Simulation summary

## InGa3As4 (Amm2, No. 38)
GFN1-xTB (tight binding) results
lowest q = 0 optical phonon frequency ν_opt (minus sign if imaginary): 19.71 cm-1